First-principles data

aqueous cleavage of the Si-O bond of SiH-O at a corner of the cage Si4O6, whose other corners bear H (a cluster model of hydrogen silsesquioxane) by HF, 3 further explicit waters, etchant at 1 mol/L, associative path; PBE0-D3(BJ)/SMD//B3LYP-D4 (remark: this method missed its lab check; in ωB97M-V/SMD it lies below a neighboring minimum, so is no barrier from that side); Gibbs energy of the second transition state relative to the separated reactants (Si-O breaks and 2 H transfers, 25 °C): 14.0 kJ/mol
HF2⁻-mediated Si–N bond breaking in the Si(NH2)3-NHSiH3 cluster model of silicon nitride in water, 3 further explicit waters, etchant at 1 mol/L, associative path; LC-ωPBE-D3(BJ)/SMD//B3LYP-D4 (remark: this method missed its lab check; in ωB97M-V/SMD it lies below a neighboring minimum, so is no barrier from that side); Gibbs energy of the second transition state relative to the separated reactants (H transfer, 25 °C): 27.7 kJ/mol
Ge(SiH3)F2-H + CH3CO3H reaction in water (Ge-H bond oxidation, SiGe cluster model), 3 further explicit waters, etchant at 1 mol/L, multistep oxidation; ωB97M-V/C-PCM//B3LYP-D4 (remark: this method missed its lab check; probably too high, as this functional overestimates saddles with a long O-O bond); Gibbs energy of the second transition state relative to the separated reactants (H-O forms, Ge-H breaks, O-O breaks and H transfer, 25 °C): 137.3 kJ/mol
the aqueous cleavage of the Si-N bond of SiH2(NH2)-NHSiH3 (a cluster model of hydrogen-rich nitride or polysilazane) by acid hydrolysis with H3O⁺, 3 further explicit waters, etchant at 1 mol/L, associative path; PBE0-D3(BJ)/SMD//B3LYP-D4 (remark: this method missed its lab check; in ωB97M-V/SMD it lies below a neighboring minimum, so is no barrier from that side); Gibbs energy of the second transition state relative to the separated reactants (H transfer, 25 °C): -15.8 kJ/mol